Simulation summary

non-crystalline InGaZnO4, O atom (neighbours Zn at 1.89 Å (which has 5 O), Zn at 1.95 Å (3 O), In at 2.05 Å (6 O); 2.84 Å from the defect) at an O vacancy holding two H (charge 0; as two H on metals; the missing O was bonded to 3 In and 1 Zn; nearest metals In at 2.1 Å, In at 2.3 Å, Zn at 2.3 Å, In at 2.4 Å and Zn at 2.9 Å) | r2SCAN ΔSCF (remark: not checked against measurements; a learned potential made the glass; includes a lasting rearrangement of the glass) | ΔBE(O 1s) relative to the O mean in the defect-free film -0.56 eV